Crystal  Space group  System  Theory  Remark  Result
bare W(110) surface  -  reaction MoF6 → MoF5* + F* at a full inhibitor layer of butanethiol (bound by BuSH → C4H9* + S* + ½ H2; 2.7 per nm²), lateral cell area: 1.48 nm²  optB88-vdW//r2SCAN+rVV10  not checked against measurements; the inhibitors move aside, over an unknown barrier  reaction energy (from the separated reactants to the adsorbed products) -2.30 eV
amorphous HfO$_{2}$ with 6.7 OH per 100 Å² of surface  -  reaction C3H9OSi* + H2O → C3H10OSi + OH* at a full inhibitor layer of chlorotrimethylsilane (bound by SiMe3Cl + H* → SiC3H9* + HCl; 2.5 per nm²), lateral cell area 1.19 nm², under 10 Pa of gas  transition-state theory on r2SCAN+rVV10  this method missed its lab check on layers' densities and losses; one patch of a glass that a learned potential made  log10 of the net rate per site in s⁻¹, ignoring competing reactions (150 °C) -0.2; log10 of the net rate per site in s⁻¹, ignoring competing reactions (250 °C) 0.0; log10 of the net rate per site in s⁻¹, ignoring competing reactions (350 °C) 0.1; log10 of the net rate per site in s⁻¹, ignoring competing reactions (450 °C) 0.1
single Cl-for-O substitution in an amorphous InGaZnO$_{4}$ model obtained by cooling at 3 K ps⁻¹  -  avg. over sites  HSE06  a learned potential made the glass; not checked against measurements; some of its traps are shallow in r2SCAN, and may ionise in a larger cell  transition level below conduction band (+1/-1) -0.79 eV
gaseous PdI⁺  -  triplet, cation of: palladium monoiodide  ωB97X-D3(BJ)  a ground state's spin is unsure  Pd-I distance 2.531 Å
CH$_{3}$C(O)CHC(CH$_{2}$)O* → CH$_{2}$C(O)CHC(CH$_{2}$)O* + H* on Mo(321)  -  -  rev-vdW-DF2  -  C-H distance in the transition state (breaking bond) 1.46 Å; magnitude of the transition state's imaginary frequency (rigid slab) 841 cm-1; net Bader charge on the adsorbate in the transition state -1.93 e; zero-point correction to the forward barrier -0.12 eV
ordered PbZr$_{0.5}$Ti$_{0.5}$O$_{3}$  #160  antimony-for-zirconium substitution ($\mathrm{Sb_{Zr}}$)  r2SCAN  this charge state isn't settled  distance from the Sb atom to its nearest neighbour, O (charge -1) 2.02 Å; displacement of the Sb atom from the lattice site (charge -1) 0.12 Å
the reaction Hf(NH2)Cl* → Hf(NH2)* + Cl* on Hf/N-terminated HfN(100)  -  -  RPBE//rev-vdW-DF2  the program warned about an electronic state  activation barrier from the adsorbed reactant 1.13 eV
sphalerite-type GaN with Ca and Ta occupying 4.17% and 2.08% of the cation sublattice, respectively  -  fully relaxed, single Ga$_{45}$Ca$_{2}$TaN$_{48}$ SQS  HSE06 on r2SCAN+rVV10 geometries  this method missed its lab check  calculated band gap (counting any defect levels) 2.48 eV